Calculated properties

[DD-PBE0 on HSE06 geometries] baddeleyite-type hafnium dioxide, Ti_{Hf}-Mg_{Hf}, charge -1, spin 1/2, about C1 symmetry, nucleus: Hf with 7 O at 2.05 to 2.23 Å, 2.23 Å from the atom with the most spin (remark: this charge is never the stable one; the isotropic part lacks core polarization): A_iso(¹⁷⁷Hf) = -16.8 MHz, ¹⁷⁷Hf dipolar HFC A_dip (A∥ = A_iso + 2A_dip) = -0.55 MHz